Computed values

Within HSE06+D3(BJ), In at the Pt position (site 1 of 2) in SnPt3Se8 [P-3m1, trigonal] (site fraction 1/9) is found to have an electronic density of states near the Fermi level (within about 0.4 eV) of 0.092 states/eV per atom. A neutral Se vacancy (site 1 of 10) in Ta4MoSe10 [Cm, monoclinic] (supercell of 45 atoms) was studied in HSE06+D3(BJ), where its electronic density of states near the Fermi level (within about 0.4 eV) equals 0.399 states/eV per atom. Nb at the vanadium position (site 2 of 2) in V3Mo8 [C2/m, monoclinic] (site fraction 1/9) was studied in DFT (r2SCAN), where its electronic density of states near the Fermi level (within about 0.4 eV) equals 0.540 states/eV per atom. Within hybrid DFT (HSE06), Ba4LaRu3O12 [C2/m, monoclinic] is found to have an electronic density of states near the Fermi level (within about 0.4 eV) of 0.035 states/eV per atom, a spin polarization near EF of -1.42 % and a maximum local spin moment of 1.661 Bohr magnetons. Zr2VCo2Cu [C2/m, monoclinic] was studied in LAK, where its electronic density of states near the Fermi level (within about 0.4 eV) equals 0.963 states/eV per atom. A neutral I-on-Te antisite in CoTeI [Pmmn] (24-atom cell) was studied in DFT (LDA), where its electronic density of states near the Fermi level (within about 0.4 eV) equals 0.806 states/eV per atom, its cell spin magnetic moment equals 0.007 Bohr magnetons and its maximum local spin moment equals 0.003 Bohr magnetons. Li at the Cu position (site 1 of 2) in NiCu6Zn [P4/mmm, tetragonal] (site fraction 1/24) was studied in DFT (PBEsol), where its electronic density of states near the Fermi level (within about 0.4 eV) equals 0.364 states/eV per atom. A neutral Pt-on-vanadium antisite (site 1 of 4) in V15Pt [Pm-3m, cubic] (supercell of 32 atoms) was studied in r²SCAN+SOC, where its electronic density of states near the Fermi level (within about 0.4 eV) equals 1.173 states/eV per atom.